According to HSE06 ΔSCF on r2SCAN+rVV10 geometries, a C atom (in C8H19MoN2; bonded to 3 H and C; one of 6 alike) of the adsorbed product of the step O-Mo(NtBu)2(NMe2)* → O-MoH(NtBu)2* + MeN=CH2 (earlier: Mo(NtBu)2(NMe2)2 binds at O-H and loses NMe2 as HNMe2) on α-cristobalite SiO2(101) surface with 4.9 single silanol groups per nm² (0.61 nm⁻² coverage) (remark: its lab check passed, but had no case like this; the product may have lower forms) has a core-level C 1s binding energy (from the vacuum level of the adsorbate-free surface, calibrated to one measured line) of 290.03 eV.